NbWMo2S8 [P-6m2] by optB88-vdW (remark: doubtful: the cell and its end members may not have kept one structure) => enthalpy of mixing ΔH_mix from the P-6m2 end members WMoS4 and NbMoS4 4.216 meV per atom